Computed values

Al3 Co1 Ti2 (P4mm), (110)-oriented surface, 4.1 Å thick layer by PBEsol → workfunction 4.11 eV
Co1 Ge1 Ni1 Si3, thin (11-20)-oriented layer, ~8 Å thick, outermost Co replaced by Pd by r2SCAN → workfunction 4.74 eV
C3 Hf4 N1 (R-3m), (11-20)-oriented surface, 6.6 Å thick layer by LDA → workfunction 3.59 eV
Mo2 W1, thin (001)-oriented layer, roughly 13 Å in thickness, a {110} face of the cubic parent, outermost molybdenum substituted with cobalt by PBEsol → workfunction 4.35 eV
nickel monosilicide (Pmmn), (001)-oriented surface, 9.4 Å thick layer by PBE → workfunction 4.63 eV; vs experiment: NiSi (Pnma): work function = 4.82 eV
Hf5 Sr1 (P2/m), (110)-oriented surface, 11.1 Å thick layer by r2SCAN → workfunction 2.87 eV
Se1 Te3 Zr2, two-dimensional crystal by PW91 (remark: doubtful) → workfunction 4.86 eV
Mo1 N2 Zr1 (P-6m2), (11-20)-oriented surface, 7.4 Å thick layer by LDA → workfunction 4.07 eV
Re2C (P63/mmc), (10-10) surface, 5.0 Å film by PBEsol → workfunction 4.66 eV
Hf3 S4 Se2, P substitutional on S (PS) (site 3 of 4) in a sheet, 1-in-12 replacement by r2SCAN → workfunction 6.42 eV
HfTa2C3 (Immm), (010) surface, 4.5 Å film by PBEsol → workfunction 3.27 eV
titanium disulfide (P-3m1), two-dimensional crystal, 4-layer-thick film by LDA → workfunction 6.07 eV